First-principles data

SrCu2AsSb (space group P4/nmm), (100) surface, 6.6 Å film | HSE06 | density of states within about 0.2 eV of the Fermi energy 0.327 states/eV per atom